Computed values

According to DFT (r2SCAN), hexagonal Ca₃NaN (P6₃/mmc) has a smallest principal value of the phonon-limited resistivity tensor at 300 K of 6.86 μΩ-cm, a resistivity anisotropy ρ_max/ρ_min of 3.50, a r2SCAN electron-phonon resistivity at 77 K in the Ziman approximation of 2.15 μΩ-cm, a temperature coefficient of resistivity (TCR) due to electron-phonon scattering at 300 K, calculated with r2SCAN of 0.37 % per K, a Drude momentum relaxation time at T = 300 K calculated with r²SCAN of 32.6 fs and a plasma energy ħω_p (r2SCAN) of 3.38 eV.